formula & symmetry & functional & remark & formation enthalpy [eV per atom] \\
\hline
Al$_3$AsB$_3$N$_3$P$_2$ & No. 1 & PET-OMat-S (machine-learned potential) & - & -0.42 \\
CaLi$_4$P$_2$ & No. 65 & vdW-DF3-opt1 & doubtful: it includes the strain energy of another functional's geometry & -0.66 \\
C$_{10}$H$_{18}$Br$_2$N$_4$Se$_2$Sn & No. 2 & GAM & doubtful: it includes the strain energy of another functional's geometry & -0.19 \\
Pd2Al & I4/mcm & mBEEF & - & -0.81 \\
Ir$_2$NbSb$_2$Y & No. 31 & r2SCAN+rVV10 & doubtful: it includes the strain energy of another functional's geometry & -0.89 \\
BaF$_6$Mo & No. 148 & DFT-r2SCAN & - & -3.23 \\
Li$_5$Si & No. 189 & DFT (LDA) & - & -0.19 \\
Pt$_2$Se$_3$ & No. 63 & rev-vdW-DF2 & - & -0.17 \\
Mg2ZrSnN4 & P2/m & SevenNet-0 (machine-learned potential) & - & -0.81 \\
BaMgAsH & P4/nmm & SevenNet-0 (machine-learned potential) & - & -0.87 \\
Ag$_3$CuPt$_4$ & No. 156 & MS-B86bl & doubtful: it includes the strain energy of another functional's geometry & 0.04 \\
Ga$_2$O$_6$ScY & No. 147 & DFT (LDA) & doubtful: it includes the strain energy of another functional's geometry & -3.07 \\